Computed values

Calculations on HfOS in P2_13 with DFT-LDA (remark: doubtful: it includes the strain energy of another functional's geometry) yield a ΔE_f of -2.97 eV per atom.
Calculations on neutral V_N (next to 3 Ta and 3 Ti) in TiTaNb2N4 in P3m1 (under +1.5% of biaxial strain in the (0001) plane, 32-atom cell, from the pure elements) with GGA-PBE (remark: doubtful: it includes the strain energy of another functional's geometry) yield a defect formation enthalpy ΔH_f of 2.82 eV.
With TPSS, we obtain for a neutral Li vacancy in Li in Im-3m (54-atom cell, from the pure elements) (remark: doubtful: it includes the strain energy of another functional's geometry) a defect formation enthalpy ΔH_f of 0.08 eV. When Li (bcc, Im-3m) is measured, the vacancy formation energy is 0.48 eV.
Calculations on neutral V_N (site 1 of 4) in Sc4AlInN6 in Cmmm (24-atom cell) with LAK (remark: doubtful) yield a total spin moment per cell of 0.185 μ_B and a maximum atom-resolved spin moment of 0.029 μ_B.
With PET-OMat-S (machine-learned potential), we obtain for Sn4S5Te2Se in Cm a ΔE_f of -0.29 eV per atom.
Calculations on Ni3GaN in Pm-3m with GGA-PBE yield a N(E) within ~0.4 eV of E_F of 0.516 states/eV per atom.
With DFT-LDA, we obtain for Ba2Sn5Ge in Amm2 a calculated E_g of 0.00 eV.
With HSE06+D3(BJ), we obtain for the (11-20) surface of Ga2SiTe in P3m1 (8.3 Å film) a calculated E_g of 1.42 eV.
With GGA-PBEsol, we obtain for WNb2MoO10 in P-4m2 a N(E) within ~0.4 eV of E_F of 0.291 states/eV per atom.
Calculations on cubic ZnS with Stillinger-Weber (force field) yield a maximum zone-centre phonon frequency ω_max of the modelled cell of 473.4 1/cm.
Calculations on a C11b WSi2(1 0 0) slab (4.8 Å film) with GGA-PBE yield a ⟨d_NN⟩ of 2.559 Å, a separation of the film's two opposite outermost atomic planes of 3.173 Å and a smallest interatomic separation of 2.546 Å.
With GGA-PBE, we obtain for a TiVO4(1 0 0) slab in I-4m2 (3.8 Å film) a ⟨d_NN⟩ of 1.820 Å, a separation of the film's two opposite outermost atomic planes of 2.249 Å and a smallest interatomic separation of 1.725 Å.